Simulation summary

We ran RPBE on r²SCAN geometries on Sc migration by the vacancy mechanism in RuSi (Pm-3m) (on Si's site, paired with a vacancy of Si) (remark: not checked against measurements; activation energies built on it missed their lab check) and found that its 3D migration barrier is 3.09 eV and its energy of the highest solute–vacancy exchange transition state above the lowest-energy solute–vacancy pair is 3.09 eV.

We ran r²SCAN on an In atom (bonded to 5 O; 3.67 Å from the defect) at an O vacancy holding one H (charge +1; as H on metal; the missing O was bonded to 2 In and 2 Zn; nearest metals Zn at 1.8 Å, Zn at 2.0 Å, In at 2.1 Å, In at 3.0 Å and In at 3.7 Å) in In-Zn-O in the amorphous phase (In:Zn at. ratio 2:1) (remark: such values missed their lab check, which had only other elements; a learned potential made the glass; includes a lasting rearrangement of the glass) and found that its ¹¹⁵In NQCC (C_Q) is 164 MHz and its electric field gradient asymmetry parameter is 0.14.

We ran HSE06 + transition-state theory with r²SCAN prefactors on H_i in a-In-Ga-Zn-O (In:Ga:Zn = 3:2:1) (174-atom supercell, sample 5) (remark: a learned potential made the glass; the activation energy is too high, to judge by measurements) and found that its lg(D_0 / cm² s⁻¹), charge state +1, Arrhenius fit over 100–400 °C is -2.5.

When a C substitutional on La (C_La) in hexagonal lanthanum oxide (spin state with total moment 1 μB for defect charge 0 and 0 μB for defect charge -1, metastable form of the defect at charge 0) is calculated with DD-r²SCAN (remark: it has rearranged away from the named sites; one charge is never the lowest (negative U); one vibration describes it poorly; the host also self-traps holes; from an extrapolated curve; such barriers missed their lab check, and real ones can be far lower), the classical hole capture barrier at charge -1 from the configuration coordinate diagram is 0.37 eV.